bixbyite indium sesquioxide (space group Ia-3, No. 206), O self-interstitial complexed with Mo replacing In, charge 0, spin 1/2, on the In site with 6 O at a mean 2.19 Å, about C1 symmetry, nucleus: In with 7 O at 2.14 to 2.30 Å, 3.52 Å from the atom with the most spin by DD-PBE0 on HSE06 geometries → indium-115 quadrupole coupling constant eQV_zz/h 130 MHz, net spin within the atom's Voronoi cell 0.005 electrons